## RbKSb2S4 (C2, monoclinic), Ge_{Sb} defect (site 2 of 2), 1 of 8 replaced
HSE06 results
calculated max. energy gap near E_F: 1.274 eV
calculated electronic gap between occupied and empty levels: 1.274 eV
net spin magnetic moment per cell: 1 μB
max. atomic spin moment m_s: 0.204 μB